Calculated properties

With LDA (VWN), we obtain for a sheet of TaSSe a density of states N(E) averaged over approximately EF ± 0.2 eV of 0.562 states/eV per atom.
Calculations on Ba4BiSb [I4mm] (ε_biax = -2% in the (001) plane) with AM05 (remark: doubtful) yield a density of states N(E) averaged over approximately EF ± 0.2 eV of 0.571 states/eV per atom.